Calculated properties

With rev-vdW-DF2, we obtain for H₂/Ru(101̄5) with 2.4 acac nm⁻² preadsorbed (1.69 nm² cell, acac: acetylacetonate) (remark: this method missed its lab check on clean surfaces; it may split as it lands; the clean surface's cell may differ in width) a change in adsorption energy relative to the clean surface (positive = weaker binding) of 0.09 eV.